DFT results

[DFT-PBE] TaSiGe2 in P3m1: average DOS within approximately ±0.4 eV of the Fermi level = 0.584 states/eV per atom
[LAK] Ge4WZrO8 in P2/m (remark: doubtful): average DOS within approximately ±0.4 eV of the Fermi level = 0.230 states/eV per atom
[DFT-r2SCAN] ordered ZrSe0.25Te1.75 in P3m1, cell parameters taken from Mo4SeTe7: average DOS within approximately ±0.4 eV of the Fermi level = 0.767 states/eV per atom
[DFT (LDA)] ZnAuMn2 in P4/mmm: average DOS within approximately ±0.4 eV of the Fermi level = 0.671 states/eV per atom, maximum site-projected spin moment = 3.277 Bohr magnetons
[DFT-PBEsol] VNbC2 in P-6: average DOS within approximately ±0.4 eV of the Fermi level = 0.528 states/eV per atom
[SCAN] Co3Ni5B4 in Amm2: average DOS within approximately ±0.4 eV of the Fermi level = 0.643 states/eV per atom, spin polarization around the Fermi energy = -40.51 %, maximum site-projected spin moment = 1.397 Bohr magnetons
[DFT-r2SCAN] PtCoSi2 in Pm, at a pressure of 12 GPa: average DOS within approximately ±0.4 eV of the Fermi level = 0.196 states/eV per atom
[DFT-PBE] Ni5Pd4Fe2Mn in Pmm2, ε_biax = +2% in the (001) plane, all other strains zero: average DOS within approximately ±0.4 eV of the Fermi level = 0.786 states/eV per atom, spin polarization around the Fermi energy = -51.68 %, maximum site-projected spin moment = 3.695 Bohr magnetons
[DFT-r2SCAN] WSnS4 in Imma: average DOS within approximately ±0.4 eV of the Fermi level = 0.346 states/eV per atom
[r2SCAN+D3(BJ)] TiMo3S8 in P-6m2, -2% biaxial strain in the (0001) plane (remark: doubtful: the average over energy may be far from the value at the Fermi level itself, and can even change the other way): average DOS within approximately ±0.4 eV of the Fermi level = 0.111 states/eV per atom
[DFT-PBEsol] ordered Ta1.5Nb0.5S5 in Pmm2: average DOS within approximately ±0.4 eV of the Fermi level = 0.455 states/eV per atom
[r2SCAN+D3(BJ)] Sn2CuAu in P-31m: average DOS within approximately ±0.4 eV of the Fermi level = 0.316 states/eV per atom
[DFT-PBE] MnPt2Se3 in P-3m1, cell parameters taken from Pt2HgSe3: average DOS within approximately ±0.4 eV of the Fermi level = 0.322 states/eV per atom, spin polarization around the Fermi energy = -43.05 %, maximum site-projected spin moment = 4.568 Bohr magnetons
[DFT-PBE] MoTa5N6 in P-6m2: average DOS within approximately ±0.4 eV of the Fermi level = 0.179 states/eV per atom
[DFT-r2SCAN] MoTi5N6 in C2/m, uniaxially strained by -3.6% along [001]: average DOS within approximately ±0.4 eV of the Fermi level = 0.421 states/eV per atom, elastic strain energy = 17.60 meV/atom, uniaxial tensile stress (negative in compression) = -16.45 GPa
[DFT-r2SCAN] Co5Ag6Cu in P3m1, -3.6% biaxial strain in the (10-10) plane, other dimensions held: average DOS within approximately ±0.4 eV of the Fermi level = 0.583 states/eV per atom, spin polarization around the Fermi energy = -55.91 %, maximum site-projected spin moment = 2.002 Bohr magnetons
[TPSS] α-diniobium carbide in Pnma: average DOS within approximately ±0.4 eV of the Fermi level = 0.426 states/eV per atom
[WC] HfTiVN3 in P-3m1, P-3m1 order with 0% unlike pairs: average DOS within approximately ±0.4 eV of the Fermi level = 0.505 states/eV per atom
[PBE+D3(BJ)] As2PBr in P3m1: average DOS within approximately ±0.4 eV of the Fermi level = 0.344 states/eV per atom
[vdW-DF-cx] NbIr2RuO8 in Cmm2, uniaxially strained by -1.6% along [001]: average DOS within approximately ±0.4 eV of the Fermi level = 0.448 states/eV per atom, maximum site-projected spin moment = 0.001 Bohr magnetons
[vdW-DF-cx] SnVTi2Se8 in P-3m1: average DOS within approximately ±0.4 eV of the Fermi level = 0.420 states/eV per atom, spin polarization around the Fermi energy = 35.27 %, maximum site-projected spin moment = 1.248 Bohr magnetons
[DFT-PBEsol] NiTi7Si8 in Cm, biaxially strained by -0.8% in the (100) plane: average DOS within approximately ±0.4 eV of the Fermi level = 0.513 states/eV per atom, elastic strain energy = 1.766 meV/atom, mean in-plane stress σ_∥ (positive = tensile) = -2.291 GPa
[DFT-r2SCAN] GaB2Sb3 in P3m1: average DOS within approximately ±0.4 eV of the Fermi level = 0.124 states/eV per atom
[DFT (LDA)] SnNa2CPO7 in P2_1/m: average DOS within approximately ±0.4 eV of the Fermi level = 0.163 states/eV per atom
[DFT (LDA)] In3Pd3Cu2Au4 in P3m1: average DOS within approximately ±0.4 eV of the Fermi level = 0.481 states/eV per atom
[SCAN] AlTi2In3O9 in P-3m1: average DOS within approximately ±0.4 eV of the Fermi level = 0.175 states/eV per atom
[DFT-r2SCAN] NiCuSeTe in Pmm2: average DOS within approximately ±0.4 eV of the Fermi level = 0.837 states/eV per atom
[DFT-PBE] ordered Si1.5Ge1.5P4 in Pm: average DOS within approximately ±0.4 eV of the Fermi level = 0.207 states/eV per atom
[LDA (VWN)] PbMo6S8 in R-3 (remark: doubtful: the average over energy may be far from the value at the Fermi level itself, and can even change the other way): average DOS within approximately ±0.4 eV of the Fermi level = 0.497 states/eV per atom
[vdW-DF-cx] ordered PtGe0.125Si0.875 in Pm: average DOS within approximately ±0.4 eV of the Fermi level = 0.252 states/eV per atom
[DFT-PBE] NbMoCN in Pmn21: average DOS within approximately ±0.4 eV of the Fermi level = 0.363 states/eV per atom, relative energy vs. the P3m1 ordering with 25% heteroatomic pairs = 17.41 meV/atom
[DFT-PBEsol] CoYSrO4 in Cmmm, Amm2 chemical order, 67% hetero-pairs (remark: doubtful): average DOS within approximately ±0.4 eV of the Fermi level = 0.357 states/eV per atom, spin polarization around the Fermi energy = -15.98 %